DFT results

[r²SCAN] InY3As2Te2 (#160): formation energy = -1.39 eV/atom
[r²SCAN+U] Ta2Ti22O49 (#25): volumetric mass density = 4.39 g/cm3, E_compound − E_competing phases = 28 meV per atom
[r²SCANh] Cu23BiAgAs7S32 (#111): average volume per atom = 18.5 A^3/atom
[r²SCAN+rVV10] (NH4)2Cd(NH3)2(C2O4)Cl2 (#2): average volume per atom = 12.2 A^3/atom